Ti$_2$Co$_6$B (Fm-3m), (111)-oriented surface, 12.5 Å thick; DFT (PBEsol); calculated bandgap 0.00 eV